Computed values

Calculations on orthorhombic Hf2N2Te in Immm, No. 71 with DSH yield a computed band gap of 1.44 eV.